Simulation summary

Yb2Ti2O7 (space group Fd-3m) by rVV10 => theoretical band gap 0.0 eV